Computed values

Task: estimate the r²SCAN+rVV10 result for Mo2N(001) on a cubic ZrO2(111) substrate.
Answer: shortest film–substrate distance 2.08 angstrom and interfacial dipole -0.21 eV

Task: estimate the r²SCAN+rVV10 result for cubic C(100) on a Sc2O2S(0001) substrate.
Answer: shortest film–substrate distance 1.42 angstrom

Task: estimate the r²SCAN+rVV10 result for Os(0001) on an AgCoO2(0001) substrate.
Answer: shortest film–substrate distance 2.74 angstrom and interfacial dipole 1.37 eV

Q: What does r²SCAN+rVV10 give for Ta2C(0001) on an AgGaSe2(103) substrate?
A: The shortest film–substrate distance is 2.50 angstrom and the interfacial dipole is 0.28 eV.